Compound  System  Theory  Remark  C_Q (e²qQ/h) of ¹⁷O [MHz]  Asymmetry parameter η of the electric field gradient tensor
amorphous InGaZnO4 (cooled at 3 K/ps)  O atom (bonded to 2 In and 1 Zn at 2.06 to 2.11 Å), defect-free, quenched sample 1  DFT-r2SCAN  such values missed their lab check; a learned potential made the glass  5.76  0.60